Crystal & Symmetry & Theory & Compression modulus [GPa] \\
\hline
orthorhombic BaPdBi & #62 & GGA-PBEsol & 53 \\